DFT results

According to LAK on r2SCAN geometries, an O atom (bonded to 1 In and 2 Ga; to 2 In and 2 Ga without the defect; 3.82 Å from the defect) at interstitial H (charge -1; as a hydroxyl; nearest metals In at 2.4 Å, In at 2.6 Å, In at 2.7 Å, In at 2.8 Å and Ga at 3.1 Å) in amorphous InGaO_x (In/Ga = 2/1) (remark: such values missed their lab check; a learned potential made the glass; metals trap two of the electrons, and in HSE06 such forms are almost never as stable as charge +1) has a C_Q (e²qQ/h) of ¹⁷O of 4.66 MHz.
According to r2SCAN-D4//ωB97X-D3(BJ), dissociative electron attachment to gas-phase AlCl₃(C₂H₄) yielding Cl⁻ and AlCl₂(C₂H₄) (remark: not checked against measurements) has a thermochemical threshold at 0 K of 0.69 eV.